Calculated properties

revPBE gives In12P6As3BiSb2 [P1] (remark: doubtful: it includes the strain energy of another functional's geometry) an energy of mixing from In4P2AsSb and In4P2AsBi in the Cm structure of 0.302 meV/atom.